First-principles data

| formula | space group | theory | formation energy referenced to the C2/m phases of PtPdS4 and PtPdSe4 [meV atom⁻¹] |
|---|---|---|---|
| PtPdSe2S2 | C2/m | rev-vdW-DF2 | -0.904 |